Formula; Case; Functional; Mean qB(Na) [e]; Mean qB(Hf) [e]; Mean qB(Zr) [e]; Mean qB(O) [e]
polar orthorhombic (Pca21) Hf0.5Zr0.5O2 with Na on 6.25% of the cation sites and compensating vacancies on 4.69% of the O sites; stress-free, one quasi-random Hf15Zr15Na2O61 cell; r2SCAN+rVV10; 0.88; 2.72; 2.68; -1.36